With r2SCAN meta-GGA, we obtain for Sr4SeTe3 in Cmmm a volume of 36 Å^3/atom. Calculations on Fe substituting for Co in LaCoN3 in C2/m (8.33% Fe) with DFT (PBEsol) yield a net spin magnetisation per cell of 1 Bohr magnetons and a max. atomic spin moment m<sub>s</sub> of 0.768 Bohr magnetons. With r2SCAN meta-GGA, we obtain for Cd<sub>4</sub>S<sub>3</sub>Se(010) surface in C2/m (thickness t = 7.7 Å) a nearest-neighbor distance averaged over all atoms of 2.572 Å, a distance between the top and bottom atomic planes of the slab of 6.342 Å and a shortest interatomic distance d<sub>min</sub> of 2.549 Å. With EAM (force field), we obtain for Co<sub>2</sub>Cu<sub>4</sub>AgAl in Pmm2 a Debye temperature derived from elastic moduli of 262.4 K. With optB86b-vdW, we obtain for the point defect Va<sub>Te</sub><sup>0</sup> (next to 2 Bi, 3 Na and 1 Sb) in Na<sub>2</sub>BiSbTe<sub>4</sub> in P2/m (32-atom cell, chemical potentials of the pure elements) (remark: doubtful: it includes the strain energy of another functional's geometry) a formation energy of 2.0 eV. With DFT-LDA, we obtain for a neutral Ba vacancy (next to 4 Ga and 8 Pt) in Ba2Pt3Ga in Pmm2 (24-atom cell) an electronic density of states near the Fermi level (within about 0.4 eV) of 0.509 states/eV per atom. With HSEsol, we obtain for SrMnSb<sub>2</sub>(101) surface in P4/nmm (thickness t = 8.1 Å) (remark: not the ground state) a calculated VBM–CBM gap of 0.0 eV. Calculations on the point defect Va<sub>Ca</sub><sup>0</sup> (16-fold site) in Ca<sub>3</sub>Ag<sub>2</sub>Al<sub>7</sub> in R-3m (48-atom cell, chemical potentials of the pure elements) with r2SCAN meta-GGA yield a formation energy of 2.5 eV. Calculations on the point defect Va<sub>Ir</sub><sup>0</sup> in IrCu<sub>7</sub> in Fm-3m (supercell size: 32 atoms) with HSE06 hybrid DFT yield an electronic density of states near the Fermi level (within about 0.4 eV) of 0.309 states/eV per atom. With HSE06 hybrid DFT, we obtain for Pd3Te2 in Ibam an electronic density of states near the Fermi level (within about 0.2 eV) of 0.468 states/eV per atom. With DFT (PBEsol), we obtain for BaAgVTe<sub>3</sub>(100) surface in P2<sub>1</sub>/m (thickness t = 7.8 Å) a magnetic moment per atom of 0.3 Bohr magnetons per atom. With DFT (PBEsol), we obtain for In<sub>6</sub>Te<sub>4</sub>Se<sub>3</sub>S in P1 a volume of 27 Å^3/atom. With r2SCAN meta-GGA, we obtain for pyrochlore lutetium dititanate a volume of 11 Å^3/atom. Calculations on a sheet of Sc2CF2 in R-3m (3 layers) with rev-vdW-DF2 yield an ionization energy of 5.2 eV. With r2SCAN+rVV10, we obtain for Ti<sub>2</sub>CoGa(110) surface in P4/mmm (thickness t = 5.9 Å) a work function of 4.2 eV. With DFT (PBEsol), we obtain for La<sub>3</sub>Y<sub>5</sub>Bi<sub>4</sub>As<sub>2</sub>Te<sub>2</sub> in Cm a volume of 30 Å^3/atom. With PET-OMat-S (machine-learned potential), we obtain for the point defect Mn<sub>Rh</sub> in RhCo<sub>7</sub> in Fm-3m (1 of 4 replaced) a ΔE<sub>sub</sub> of 0.1 eV. With PBEsol+SOC, we obtain for rock-salt cerium monoantimonide(001) surface (thickness t = 6.3 Å) a work function of 3.7 eV. With r2SCAN meta-GGA, we obtain for Cu<sub>8</sub>TiPt<sub>2</sub> in Cm a volume of 13 Å^3/atom. With MACE-MPA-0 (machine-learned potential), we obtain for Ta<sub>2</sub>CrWN<sub>2</sub> in P4mm a shear modulus (VRH average) of 111.9 GPa, a Young's modulus (Voigt–Reuss–Hill average) of 297.9 GPa, a ΔH<sub>mix</sub> relative to TaCrN (P4/nmm) and TaWN (P4/nmm) of -13.65 meV/atom, a VRH Poisson's ratio of 0.331, a longitudinal acoustic velocity (polycrystalline average) of 5.481 km s⁻¹ and a S-wave velocity of the polycrystalline material of 2.753 km s⁻¹. Calculations on SrSiAs<sub>2</sub>(110) surface in I-42d (thickness t = 12.6 Å) with N12-SX yield a calculated smallest valence-to-conduction band gap at the same k-point of 1.975 eV. Calculations on the point defect Va<sub>S</sub><sup>0</sup> (site 6 of 6) in Mo<sub>3</sub>VS<sub>6</sub>Se<sub>2</sub> in Cm (supercell size: 24 atoms) with r2SCAN meta-GGA yield an electronic density of states near the Fermi level (within about 0.4 eV) of 0.248 states/eV per atom, a degree of spin polarisation around E<sub>F</sub> of -0.31 %, a net spin magnetisation per cell of 1.024 Bohr magnetons and a max. atomic spin moment m<sub>s</sub> of 0.716 Bohr magnetons. Calculations on WZ aluminium arsenide with GFN1-xTB (tight binding) yield a shear modulus (VRH average) of 27.53 GPa, a Young's modulus (Voigt–Reuss–Hill average) of 72.69 GPa, a stiffness matrix element C11 of 106.5 GPa, a stiffness matrix element C12 of 54.29 GPa, a stiffness matrix element C13 of 37.78 GPa and a stiffness matrix element C33 of 134.4 GPa. In the lab, AlAs (F-43m) shows a shear modulus of 44 GPa and a Young's modulus of 116 GPa. With PET-OMat-S (machine-learned potential), we obtain for Zr<sub>5</sub>Ru<sub>4</sub>Ni in P4/mmm a formation energy per atom of -0.6 eV atom⁻¹.